Crystal  Space group  System  Method  Result
GeO6S2 (010)  P21/c, #14  O termination above O, S, O and Ge  r²SCAN  energy of filled surface states above the top of the valence band 1.33 eV; azimuthally averaged tensile surface stress 0.4 N/m
GaInO3 (10-11)  R-3, #148  O termination above Ga  r²SCAN  energy of filled surface states above the top of the valence band 0.63 eV; azimuthally averaged tensile surface stress 0.4 N/m
ZnCN2 (zinc cyanamide)  I-42d, #122  (110) slab, N termination above C  r²SCAN  energy of filled surface states above the top of the valence band 0.61 eV; azimuthally averaged tensile surface stress -0.4 N/m
BaSi2O5  C2/c  (10-1) surface, ending in O (out of SiO) over Ba, half a plane of O, Si (out of SiO) and O  r²SCAN  energy of filled surface states above the top of the valence band 1.81 eV; energy separation of unfilled surface states below the conduction-band bottom 3.53 eV; azimuthally averaged tensile surface stress 0.0 N/m